Calculated properties

At the rev-vdW-DF2 level, a bilayer of H-WSeTe (Se-W-Te from the bottom) in AbA CaC stacking (sites lettered from the bottom, anions in capitals) (remark: not checked against measurements; sensitive to the choice of valence shells) shows an energy relative to AbA BcB stacking of 8.62 meV per unit cell and an interlayer spacing d (between the facing atomic planes) of 3.348 angstrom.
At the r2SCAN+rVV10 level, a WSSe/WSSe bilayer in AbA AbA stacking whose lower layer has its Se side up and upper layer its Se side down, sequence S-W-Se then Se-W-S from the bottom (at -2% biaxial strain, sites lettered from the bottom, anions in capitals) (remark: not checked against measurements) shows an energy relative to AbA BcB stacking of 58.29 meV per unit cell and an interlayer spacing d (between the facing atomic planes) of 3.870 angstrom.